At the transition-state theory on HSE06-D3(BJ)//r2SCAN+rVV10 with a ωB97M-V cluster correction level, the reaction O-SiH(NMe2)2* + NH3 → O-Si(NH2)(NMe2)2* + H2 (co-reactant's ligand exchange; following O-H* + SiH(NMe2)3 → O-SiH(NMe2)2* + HNMe2; the grafted Si is bonded to one O of the surface) on SiO2(101) (α-cristobalite, 4.9 single silanols/nm²) (in-plane supercell area of 1.63 nm²) (remark: r2SCAN+rVV10 missed its lab check on barriers; a higher saddle may lie on the way) shows a log10 surface reaction rate constant (s⁻¹, from the adsorbed state, 300 °C) of -4.3 and a log10 surface reaction rate constant (s⁻¹, from the adsorbed state, 400 °C) of -2.1.